Formula  Symmetry  Method  Result
VSnSb  Fddd  r2SCAN  Vzz(Sb) -22.9 ×10²¹ V/m²; asymmetry parameter of the electric field gradient at Sb 0.38; abs(CQ) for Sb 301 MHz; highest nuclear quadrupole resonance frequency of antimony 87.8 MHz
Sr₅MnS₆  C2/m  r²SCAN+rVV10  maximum spin moment within an atomic sphere 4.56 μB
Ti₄GaC₂Se  P6̄m2  r2SCAN  bare intraband plasma frequency ħω_p 3.07 eV; smallest eigenvalue of the unscreened plasma frequency tensor 2.30 eV; lowest plasmon energy ħω_pl 20.19 eV; percentage of solar radiation absorbed by an opaque slab 47 %; light transmittance τv of a 10 nm layer 28 %; width of the energy range where the principal components of Re ε differ in sign 0.00 eV
V₃Sb(PO₄)₄  Pm  r²SCAN+U  me* along b 2.3 mₑ; me* along a 48 mₑ
Hf₃ZnAl₂  P4/mmm  r2SCAN  average net Bader charge per Hf atom 0.73 e; average net Bader charge per Zn atom -0.94 e; average net Bader charge per Al atom -0.63 e
Mn₂PdPt₅  Pbam  r2SCAN  N(EF) 0.75 per eV per atom
SnO  Pbcm  r²SCAN+rVV10 shifted to the HSE06 gap  theoretical absorption threshold measured from the band-gap energy 0.61 eV; direct optical absorption onset E_onset at 10 μm⁻¹ 3.08 eV; direct optical absorption coefficient α at λ = 589 nm 0.00 per μm; η_max of an ideal 0.5 μm thick solar cell (direct transitions only) 6.0 %
Sr3BiRhO6  R-3c  r2SCAN  mean atomic volume 15 A^3/atom